Simulation summary

DFT (r2SCAN) run on tetragonal (P42/nmc) HfO2 with Co on 6.25% of the cation sites and compensating vacancies on 3.12% of the O sites, stress-free, one quasi-random Hf30Co2O62 cell (remark: not checked against measurements; the tetragonal cell is distorted, and is tetragonal only on average) finished: ε∞ (mean) = 4.68
PBEsol on HSE06 geometries run on low quartz (SiO2), complex formed by P on the Si site and Mg on the Si site, charge 0, spin 1/2, about C1 symmetry, nucleus: Si with 4 O at 1.60 to 1.65 Å, 1.65 Å from the atom with the most spin (remark: HSE06, which gave the structure, may spread the hole too far) finished: spin-up minus spin-down electron count in the atom's Voronoi cell = -0.002 electrons
r²SCAN+rVV10 run on IrO2/o-ZrO2/IrO2 stack in short circuit ((001)-oriented Pca2_1 film, O-terminated (100) electrodes), 8 cation planes thick, rutile IrO2 strained to fit the film, single domain, polarization counted from cubic fluorite, polarity named as it started, at the interface that the polarization points toward (remark: not checked against measurements; the film didn't stay uniform, so its phase and any polarization are only the starting ones; an electrode reconstructed; an interface reacted; the film reconstructed here) finished: number of contacts from film O to electrode Ir, normalized by interface area = 7.5 per nm², min. contact length (film O to electrode Ir) = 1.95 Å, average O(film)–Ir(electrode) contact distance = 2.00 Å, number of contacts from film Zr to electrode O, normalized by interface area = 10.0 per nm², min. contact length (film Zr to electrode O) = 2.04 Å, average Zr(film)–O(electrode) contact distance = 2.27 Å
DFT-PBEsol run on perovskite SrTiO3 with 1 Mg for Ti and 2 Ta for Ti in 4 formula units, lowest arrangement found, stress-free, space group P1, pseudocubic axes a ≤ b ≤ c (remark: the same calculation in r2SCAN+rVV10 missed its lab check; omits the quantum motion that keeps real SrTiO3 non-polar) finished: polar soft-mode frequency ωSM along a = 54 cm⁻¹, soft-mode wavenumber along b = 20 cm⁻¹, polar soft-mode frequency ωSM along c = 20 cm⁻¹, a-axis soft-mode contribution normalized to the a-axis ionic dielectric constant = 0.83, b-axis soft-mode contribution normalized to the b-axis ionic dielectric constant = 0.95, Δε_soft/ε_ion along c = 0.61
r²SCAN+rVV10 run on (2×2)-O_fcc/Ir(111) at θ_O = 0.25, surface O atom (bonded to 2 Ir, and to B of the adsorbate; 0.3 Å above the adsorbate-free surface's top heavy atom) beside intact adsorbed BF3, 0.98 nm⁻² coverage (remark: a bond of the surface opens) finished: shortest O–Ir bond = 2.07 Å, longest O–Ir bond length = 2.08 Å, r(O_surf–B_ads) = 1.50 Å
transition-state theory on rev-vdW-DF2//r²SCAN+rVV10 run on bare ruthenium(0001), reaction Hf(NMe2)4 → C8H23HfN4* + H* (by C-H scission; Hf(NMe2)4 = tetrakis(dimethylamido)hafnium) at a full inhibitor layer of C6H6 (bound by C6H6 → C6H6*; 2.5 per nm²), in-plane cell area 1.57 nm², pressure of the gas 10 Pa (remark: not checked against measurements; assumes that the H is carried off; includes a rearrangement of the surface; the inhibitors move aside, over an unknown barrier; with estimated vibrations) finished: log10 of the site-normalised net rate (s⁻¹) at 150 °C, parallel reactions not considered = -18.0, log10 of the site-normalised net rate (s⁻¹) at 250 °C, parallel reactions not considered = -15.8, log10 of the site-normalised net rate (s⁻¹) at 350 °C, parallel reactions not considered = -14.3
r²SCAN-D4//ωB97X-D3(BJ) run on the gas-phase ion-pair formation e⁻ + Mo(MeCp)2 → Mo(MeCp)⁺ + MeCp⁻ + e⁻ (remark: not checked against measurements) finished: 0 K thermochemical limit for the reaction = 9.36 eV
HSE06 on r²SCAN+rVV10 geometries run on a free-standing (001) film of 6 cation layers cut from monoclinic (P21/c) ZrO2, at -1.5% biaxial strain, bare (remark: not checked against measurements) finished: surface formation energy (mean of both faces, relative to the equally strained crystal) = 1.4 J/m², E − E_bulk(monoclinic P21/c, unstrained) = 398.8 meV per cation, energy of the equally strained parent crystal relative to the unstrained bulk monoclinic (P21/c) phase = 14.9 meV per cation, vacuum-level difference ΔE_vac between the two sides (absolute value) = 0.00 eV